Formula, Space group, System, Functional, Surface energy [J/m²]
Be₃Cu, P-4m2, (211)-oriented surface, r2SCAN meta-GGA, 2.33
B2 GaNi, Pm-3m, "(110)-oriented surface, ISPIN = 1", r2SCAN meta-GGA, 1.22
InBH4, P42/nmc, (111) surface, r2SCAN meta-GGA, 0.02
K4RuSb3F24, Pmmm, (012) surface, r2SCAN meta-GGA, 0.16